First-principles data

(0001)-oriented wurtzite-phase ZnO, surface-hydroxylated to 5.6 bridging OH groups/nm², surface Zn atom (bonded to 3 O, and to Cl of the adsorbate; 1.5 Å below the adsorbate-free surface's top heavy atom) beside intact adsorbed SiH2Cl2, θ = 0.92 nm⁻² / PBEsol ΔSCF on r2SCAN+rVV10 geometries (remark: its lab check passed, but had no case like this; the slab has an unscreened polarization field; the slab's own field lowers the top's lines by roughly 0.2 eV against the substrate's; at best metastable, as a reacted form is lower; a bond of the surface opens) / ΔBE(Zn 2p3/2) vs. the substrate peak 0.38 eV